Computed values

| Crystal | Case | Functional | Remark | Result |
|---|---|---|---|---|
| Ge on Hf's site near the interface of monoclinic HfO2(001) on amorphous SiO2 | 0.5 Å into the monoclinic HfO2 from interface 2, at a site bonded to 7 O | HSE06 | one site in one model; this method missed its lab check | isotropic Ge-73 hyperfine coupling of the atom with the most spin (charge state -1) -996.5 MHz |
| regular Ge-Ge bond near the nitrided GeO₂/Ge(001) interface | 0.1 Å into the amorphous GeO2 from interface 2, at a site bonded to 3 Ge + 1 O | HSE06 | one site in one model; this method missed its lab check | isotropic Ge-73 hyperfine coupling of the atom with the most spin (charge state -1) -161.1 MHz |
| V_O carrying 2 extra H atoms near the Al₂O₃/Ge(001) heterointerface | 0.4 Å into the amorphous Al2O3 from interface 1, the upper (001) face of Ge against Al2O3 | HSE06 | one site in one model; this method missed its lab check | isotropic Ge-73 hyperfine coupling of the atom with the most spin (charge state +1) -192.1 MHz |